DFT results

| formula | space group | functional | volume [Å³/atom] |
|---|---|---|---|
| LiBa2Al(CN2)4 | P2_12_12_1, #19 | DFT (r2SCAN) | 15 |
| TaCoRhGa | F-43m | DFT (r2SCAN) | 14 |